{"compound": "P at the Σ3(112)[1-10] symmetric tilt GB in fcc Ir", "system": "interstitial solute, areal density 5.52 nm⁻²", "method": "r2SCAN meta-GGA", "remark": "the solute changed the boundary's structure", "shortest P-Ir distance [Å]": 2.23, "shortest P-P distance [Å]": 2.72, "Bader charge of the P solute [e]": 0.34, "expansion normal to the boundary, relative to the clean one [Å]": 0.56}